When TiSi5C6 [P3m1] is calculated with SCAN, the theoretical min. direct gap is 1.462 eV.